According to r²SCAN+rVV10, the etch step H2O2(g) → H2O (near the surface, with no covalent bond to it) + O (on the site's own Si and its neighbour Si), with the surface's Si-Si (the named bond) parted (the first reaction of H2O2 near the Si-Si chain bond of (*Si)(*SiH)2SiH) on hydrogen-terminated silicon (110) with one Si-H bond per top-layer atom (computational cell spanning 1.25 nm² in the surface plane) has a barrier ZPE correction (referenced to the adsorbed initial state) of -0.05 eV, a zero-point energy correction to the TS energy with respect to the isolated reactants of -0.03 eV, a ΔZPE for reactant adsorption of 0.02 eV and a ZPE correction to the reaction energy (separated reactants → product) of 0.04 eV.